When a free-standing fluorite-type CeO2 (Fm-3m) nanosheet with (100) faces and 6 cation layers (with 1 × (O replaced by 2 F) on each face per 29 Å² cell) is calculated with r2SCAN+rVV10 (remark: not checked against measurements), the average bond length in cation layer 1 from the surface (averaged over both surfaces) is 2.276 Å, the average bond length in cation layer 2 from the surface (averaged over both surfaces) is 2.345 Å and the average bond length in cation layer 3 from the surface (averaged over both surfaces) is 2.349 Å.

When brookite TiO2(010) (Pbca, free-standing slab, 6 cation layers) (indexed on a 9.2 × 5.4 × 5.1 Å cell, with 2 HF taken up on each face per 47 Å² cell) is calculated with r2SCAN+rVV10 (remark: not checked against measurements; sensitive to the arrangement of H), the mean nearest-neighbor cation–anion distance in cation layer 1 from the face with higher E_vac is 1.891 Å, the mean nearest-neighbor cation–anion distance in cation layer 2 from the face with higher E_vac is 1.937 Å, the mean nearest-neighbor cation–anion distance in cation layer 3 from the face with higher E_vac is 1.942 Å, the mean nearest-neighbor cation–anion distance in cation layer 4 from the face with higher E_vac is 1.942 Å, the mean nearest-neighbor cation–anion distance in cation layer 5 from the face with higher E_vac is 1.936 Å and the mean nearest-neighbor cation–anion distance in cation layer 6 from the face with higher E_vac is 1.888 Å.

We ran r2SCAN+rVV10 on an m-ZrO2 (-101) slab in vacuum (P21/c, 8 cation layers) (with 3 NH3 taken up on each face per 35 Å² cell) (remark: not checked against measurements) and found that its average bond length in cation layer 1 from the surface (averaged over both surfaces) is 2.162 Å, its average bond length in cation layer 2 from the surface (averaged over both surfaces) is 2.144 Å, its average bond length in cation layer 3 from the surface (averaged over both surfaces) is 2.144 Å and its average bond length in cation layer 4 from the surface (averaged over both surfaces) is 2.143 Å.